Computed values

Within r²SCAN, a Zn atom (bonded to 4 O; 2.43 Å from the defect) at interstitial H (charge -1; as a hydroxyl; nearest metals Zn at 2.4 Å, Ga at 2.5 Å, Ga at 2.6 Å, Zn at 2.7 Å and Ga at 3.0 Å) in non-crystalline Ga-Zn oxide of metal composition Ga:Zn = 1:1 (remark: not checked against measurements; a learned potential made the glass; metals trap two of the electrons; includes a lasting rearrangement of the glass; without the cell's charged background, about 0.2 eV higher per unit of positive charge; with the core hole its sign may differ) is found to have an initial-state Zn 1s binding-energy shift (relative to its element's mean in the defect-free film) of -0.01 eV and an initial-state Zn 1s binding-energy shift (relative to the same atom without the defect) of 0.01 eV.
A Zn atom (with a share of the trapped electrons; neighbours O at 1.90, 1.99 and 2.07 Å; nearest metal Ga at 2.38 Å; 4.61 Å from the defect) at an O vacancy holding one H (charge -1; as H on metal; the missing O was bonded to 2 Ga and 1 Zn; nearest metals Ga at 1.7 Å, Zn at 1.9 Å, Ga at 2.5 Å, Zn at 3.2 Å and Ga at 3.3 Å) in amorphous In-Ga-Zn oxide (In:Ga:Zn = 1:3:6) was studied in r²SCAN (remark: not checked against measurements; a learned potential made the glass; it may ionize in a larger cell; metals trap two of the electrons, and in HSE06 such forms are almost never as stable as charge +1; without the cell's charged background, about 0.2 eV higher per unit of positive charge; with the core hole its sign may differ), where its initial-state Zn 1s binding-energy shift (relative to its element's mean in the defect-free film) equals 0.14 eV and its initial-state Zn 1s binding-energy shift (relative to the same atom without the defect) equals 0.42 eV.
A Zn atom (bonded to 4 O; 3.88 Å from the defect) at interstitial H (charge -1; as H on metal; nearest metals Ga at 1.6 Å, Zn at 2.9 Å, Zn at 3.1 Å, Ga at 3.2 Å and Zn at 3.4 Å) in amorphous Ga-Zn oxide (Ga:Zn = 1:2) was studied in r²SCAN (remark: not checked against measurements; a learned potential made the glass; usually not the lowest form at this charge; without the cell's charged background, about 0.2 eV higher per unit of positive charge; with the core hole its sign may differ), where its initial-state Zn 1s binding-energy shift (relative to its element's mean in the defect-free film) equals -0.57 eV and its initial-state Zn 1s binding-energy shift (relative to the same atom without the defect) equals -0.07 eV.
A Zn atom (with a share of the trapped electrons; neighbours O at 1.88 and 1.95 Å; nearest metal Zn at 2.44 Å; 2.88 Å from the defect) at an O vacancy holding one H (charge -1; as H on metal; the missing O was bonded to 4 Zn; nearest metals Zn at 1.8 Å, Zn at 1.8 Å, Zn at 2.0 Å, Zn at 2.1 Å and Zn at 2.9 Å) in non-crystalline In-Zn oxide of metal composition In:Zn = 1:2 was studied in r²SCAN (remark: not checked against measurements; a learned potential made the glass; it may ionize in a larger cell; metals trap two of the electrons, and in HSE06 such forms are almost never as stable as charge +1; without the cell's charged background, about 0.2 eV higher per unit of positive charge; with the core hole its sign may differ), where its initial-state Zn 1s binding-energy shift (relative to its element's mean in the defect-free film) equals 1.11 eV and its initial-state Zn 1s binding-energy shift (relative to the same atom without the defect) equals 1.25 eV.
A Zn atom (bonded to 4 O; 3.49 Å from the defect) at interstitial H (charge -1; as a hydroxyl; nearest metals Zn at 2.4 Å, Zn at 2.6 Å, Zn at 2.7 Å, Zn at 2.7 Å and Zn at 2.7 Å) in amorphous Ga-Zn oxide (Ga:Zn = 1:5) was studied in r²SCAN (remark: not checked against measurements; a learned potential made the glass; metals trap two of the electrons, and in HSE06 such forms are almost never as stable as charge +1; includes a lasting rearrangement of the glass; without the cell's charged background, about 0.2 eV higher per unit of positive charge; with the core hole its sign may differ), where its initial-state Zn 1s binding-energy shift (relative to its element's mean in the defect-free film) equals 0.29 eV and its initial-state Zn 1s binding-energy shift (relative to the same atom without the defect) equals 0.76 eV.
Within r²SCAN, a Zn atom (bonded to 4 O; 2.98 Å from the defect) at an O vacancy (charge +2; the missing O was bonded to 2 In and 2 Zn; nearest metals In at 2.1 Å, Zn at 2.4 Å, In at 2.5 Å, Zn at 2.7 Å and Zn at 2.9 Å) in a-InGaZnO (In:Ga:Zn = 5:1:3) (remark: not checked against measurements; a learned potential made the glass; includes a lasting rearrangement of the glass; without the cell's charged background, about 0.2 eV higher per unit of positive charge; with the core hole its sign may differ) is found to have an initial-state Zn 1s binding-energy shift (relative to its element's mean in the defect-free film) of -0.08 eV and an initial-state Zn 1s binding-energy shift (relative to the same atom without the defect) of 0.04 eV.
Within r²SCAN, a Zn atom (bonded to 4 O; 2.42 Å from the defect) at interstitial H (charge +1; as a hydroxyl; nearest metals Ga at 2.3 Å, Zn at 2.4 Å, Zn at 2.5 Å, Zn at 2.5 Å and Ga at 2.9 Å) in amorphous InGaZnO4 of low density (5.53 g/cm³) (remark: not checked against measurements; a learned potential made the glass; without the cell's charged background, about 0.2 eV higher per unit of positive charge; with the core hole its sign may differ) is found to have an initial-state Zn 1s binding-energy shift (relative to its element's mean in the defect-free film) of 0.50 eV and an initial-state Zn 1s binding-energy shift (relative to the same atom without the defect) of 0.53 eV.
A Zn atom (bonded to 3 O; to 4 O without the defect; 1.73 Å from the defect) at an O vacancy (charge 0; the missing O was bonded to 4 Zn; nearest metals Zn at 1.6 Å, Zn at 1.7 Å, Zn at 1.8 Å, Zn at 2.0 Å and Zn at 3.4 Å) in non-crystalline In-Zn oxide of metal composition In:Zn = 1:5 was studied in r²SCAN (remark: not checked against measurements; a learned potential made the glass; with the core hole its sign may differ), where its initial-state Zn 1s binding-energy shift (relative to its element's mean in the defect-free film) equals 0.62 eV and its initial-state Zn 1s binding-energy shift (relative to the same atom without the defect) equals 0.96 eV.
Within r²SCAN, a Zn atom (bonded to 4 O; 2.73 Å from the defect) at interstitial H (charge -1; as H on metal; nearest metals Zn at 1.7 Å, In at 1.8 Å, Zn at 2.7 Å, Zn at 2.8 Å and Zn at 3.0 Å) in a-InGaZnO (In:Ga:Zn = 2:1:3) (remark: not checked against measurements; a learned potential made the glass; usually not the lowest form at this charge; includes a lasting rearrangement of the glass; without the cell's charged background, about 0.2 eV higher per unit of positive charge; with the core hole its sign may differ) is found to have an initial-state Zn 1s binding-energy shift (relative to its element's mean in the defect-free film) of 0.16 eV and an initial-state Zn 1s binding-energy shift (relative to the same atom without the defect) of -0.07 eV.
Within r²SCAN, a Zn atom (bonded to 4 O; 3.31 Å from the defect) at interstitial H (charge -1; as a hydroxyl; nearest metals Ga at 2.4 Å, Zn at 2.6 Å, Zn at 2.7 Å, Zn at 3.1 Å and Ga at 3.2 Å) in amorphous Ga-Zn oxide (Ga:Zn = 2:1) (remark: not checked against measurements; a learned potential made the glass; metals trap two of the electrons; without the cell's charged background, about 0.2 eV higher per unit of positive charge; with the core hole its sign may differ) is found to have an initial-state Zn 1s binding-energy shift (relative to its element's mean in the defect-free film) of -0.12 eV and an initial-state Zn 1s binding-energy shift (relative to the same atom without the defect) of 0.03 eV.
Within r²SCAN, a Zn atom (bonded to 4 O; 3.88 Å from the defect) at an O vacancy (charge 0; the missing O was bonded to 1 In, 2 Ga and 1 Zn; nearest metals In at 1.6 Å, Ga at 2.0 Å, Zn at 2.1 Å, Ga at 2.2 Å and Zn at 3.6 Å) in a-InGaZnO (In:Ga:Zn = 1:3:2) (remark: not checked against measurements; a learned potential made the glass; with the core hole its sign may differ) is found to have an initial-state Zn 1s binding-energy shift (relative to its element's mean in the defect-free film) of -0.51 eV and an initial-state Zn 1s binding-energy shift (relative to the same atom without the defect) of -0.07 eV.
Within r²SCAN, a Zn atom (bonded to 4 O; 2.90 Å from the defect) at an O vacancy (charge 0; the missing O was bonded to 1 In and 2 Ga; nearest metals Ga at 1.5 Å, Ga at 1.6 Å, In at 2.3 Å, Zn at 2.9 Å and Zn at 2.9 Å) in amorphous In-Ga-Zn oxide (In:Ga:Zn = 1:2:1) (remark: not checked against measurements; a learned potential made the glass; with the core hole its sign may differ) is found to have an initial-state Zn 1s binding-energy shift (relative to its element's mean in the defect-free film) of 0.20 eV and an initial-state Zn 1s binding-energy shift (relative to the same atom without the defect) of -0.02 eV.